First-principles data

Q: What does DFT (PBEsol) give for C_P in molybdenum phosphide (P63/mmc, no. 194) (25% C)?
A: The a is 3.101 Å, the cell parameter along the c axis is 12.55 Å, the ⟨d⟩ from the doped site to its 6 NNs is 2.256 Å and the ΔV_atom/V_atom is -7.540 %.

Task: estimate the RPBE result for the (10-10) surface of hcp Co (P63/mmc) (10.6 Å film).
Answer: average DOS within approximately ±0.2 eV of the Fermi level 0.897 states/eV per atom, spin polarization near EF -69.47 % and max. atomic spin moment ms 1.782 μ_B

Task: estimate the DFT (PBE) result for the (10-10) O1-lithium titanium disulfide surface (11.7 Å film).
Answer: average DOS within approximately ±0.2 eV of the Fermi level 0.370 states/eV per atom

Task: estimate the DFT (PBE) result for Ba_La (site 1 of 3) in Cs3La3Si2I4 (Cc, no. 9) (1 in 6).
Answer: a 10.36 Å, lattice constant b 14.64 Å, cell parameter along the c axis 15.71 Å, ⟨d⟩ from the doped site to its 2 NNs 3.277 Å and ΔV_atom/V_atom 3.020 %

Task: estimate the MACE-MPA-0 (machine-learned potential) result for GaAl4Sb5 (R3m) (remark: without LO-TO splitting).
Answer: highest optical phonon frequency at Γ 284 cm-1

Q: What does MACE-MPA-0+D3(BJ) (machine-learned potential) give for WSSe (P-3m1, no. 164)?
A: The mean atomic volume is 18.9 A^3/atom.

Task: estimate the r2SCAN+rVV10 result for W_Nb in niobium arsenide (I41md, no. 109) (1 in 18).
Answer: computed HOMO-LUMO energy gap ΔEHL 0.000 eV

Task: estimate the DFT (PBEsol) result for H_N (next to 2 Nb and 4 Ti) in Ti2NbVN4 (Pmmm, no. 47) (12.5% H).
Answer: average DOS within approximately ±0.4 eV of the Fermi level 0.555 states/eV per atom

Task: estimate the DFT-LDA result for a film, in (100) orientation, of ordered PtGe0.5Si0.5 (about 7 Å thick (on the ordered crystal's own axes), with Pb for the outermost Ge).
Answer: average DOS within approximately ±0.2 eV of the Fermi level 0.389 states/eV per atom

Q: What does optB88-vdW give for a two-dimensional (2D) nanosheet of 2H-tin disulfide (P-3m1, no. 164) (4 layers)?
A: The ionization potential is 6.70 eV.
When SnS2 (P-3m1) is measured, the ionisation energy is 6.44 eV (single crystal, 300 K, slight surface contamination, possible band bending, XPS).

Q: What does LAK give for Cd substituting for Al in AlN (F-43m) (1 in 27)?
A: The total magnetization of the cell is 1 μ_B and the max. atomic spin moment ms is 0.135 μ_B.

Task: estimate the DFT-LDA result for the (11-20) BeGeAs2 surface (R3m, no. 160) (7.6 Å film).
Answer: ionization potential 5.13 eV

Q: What does HSE06@PBE give for lithium phosphide (P6/mmm, no. 191)?
A: The computed bandgap energy is 1.58 eV.

Q: What does DFT (PBE) give for the (111) PdPt3 surface (Pm-3m, no. 221) (6.9 Å film)?
A: The WF is 5.61 eV.

Q: What does DFT (PBEsol) give for the (11-20) rhombohedral perovskite cesium germanium chloride surface (11.6 Å film)?
A: The conduction band minimum below the vacuum level is 2.99 eV.

Q: What does DFT-LDA give for a (010) film of TiSi (about 10 Å thick, with Mo for the outermost Ti)?
A: The WF is 4.57 eV.

Task: estimate the PBE+D3(BJ) result for a two-dimensional (2D) nanosheet of 2H-niobium disulfide (2 layers).
Answer: cleavage energy 0.54 J/m2

Q: What does DFT (PBE) give for Fe2CoRh (Fm-3m, no. 225)?
A: The average DOS within approximately ±0.4 eV of the Fermi level is 0.845 states/eV per atom, the spin polarization near EF is -59.16 % and the max. atomic spin moment ms is 2.913 μ_B.

Task: estimate the DFT (PBE) result for the (110) LiGe surface (I41/a, no. 88) (10.5 Å film).
Answer: specific surface energy 0.53 J/m2

Task: estimate the DFT (PBEsol) result for MgH2WO5 (P-1, no. 2).
Answer: ΔHf -2.01 eV atom⁻¹

Task: estimate the rev-vdW-DF2 result for neutral V_Se (site 3 of 4) in ordered W0.75Mo0.25Se2 (Pmm2, no. 25) (24-atom cell).
Answer: average outward relaxation of the first-neighbor shell around the defect -0.081 Å and greatest distance moved by any host atom 0.100 Å

Q: What does optB88-vdW give for Ba2N2C2S2ICl (Pm, no. 6)?
A: The ΔHf is -1.21 eV atom⁻¹.

Task: estimate the DFT (PBEsol) result for neutral V_Ir in iridium (27-atom cell) (remark: doubtful: the k-mesh, or the interpolation on it, may be too coarse).
Answer: average DOS within approximately ±0.4 eV of the Fermi level 0.990 states/eV per atom

Task: estimate the HSE06 hybrid DFT result for wurtzite CdSe (P63mc).
Answer: computed bandgap energy 1.64 eV
In experiments on CdSe (P63mc), the band gap is 1.7 eV (bulk).